μ-Fe₆Nb₇(10-11) slab, 4.2 Å thick film
functional: r²SCAN
avg. NN distance r_NN: 2.548 Å
height difference between the highest and lowest nuclei in the film: 3.367 Å
shortest interatomic contact: 2.368 Å

ordered Sc₀.₅In₀.₅N (No. 51), O_{N} center (next to 5 In and 1 Sc), 1 out of 16
functional: r²SCAN
lattice constant a: 6.476 Å
unit-cell parameter b: 3.256 Å
length of lattice vector c: 9.113 Å
average distance from the dopant site to its 6 nearest neighbors: 2.352 Å
ΔV_atom/V_atom: 0.026 %

La8CuSn2 (P-1), (010) surface, 12.9 Å film
functional: r²SCAN
workfunction: 3.06 eV

GaZn₂Ru₄Ge (No. 123), neutral Ru_{Ge} center, calculated in a cell of 32 atoms
functional: r2SCAN-L
density of states N(E) averaged over approximately E_F ± 0.4 eV: 1.088 states/eV per atom

In2S3 (Pbam), sheet, 2 layers
functional: DFT-LDA
conduction band minimum below the vacuum level: 4.93 eV

ordered Ta₀.₅Nb₀.₅P (No. 5), neutral V_{Nb} center (site 2 of 2), 36-site supercell, all Δμ = 0 relative to the elemental phases
functional: GGA-PBEsol
remark: doubtful
ΔE_f: 4.81 eV

Cd₂PbSeTe₂ (No. 8)
functional: MGGAC
computed band-gap energy: 1.90 eV

SnMn₂F₆ (No. 162)
functional: PBEsol+DMFT
maximum PM-phase persistent d-shell moment: 4.916 Bohr magnetons
max. d-shell μ_inst: 4.925 Bohr magnetons

Ni₂MgCa₂(100) slab (No. 71), 8.3 Å thick film
functional: r²SCAN
surface energy σ: 0.97 J/m²

Ga₃CuPd₄Y₂ (No. 115), neutral Ga_{Cu} center, calculated in a cell of 40 atoms
functional: r2SCAN+SOC
density of states N(E) averaged over approximately E_F ± 0.4 eV: 0.510 states/eV per atom

AlNiYb(10-10) slab (No. 189), 17.1 Å thick film
functional: HSEsol
remark: doubtful: it includes the strain energy of another functional's geometry
surface energy σ: 1.19 J/m²

ordered In₀.₅Ga₀.₅S(010) slab (No. 15), 11.9 Å thick film
functional: WC
ionisation energy: 5.66 eV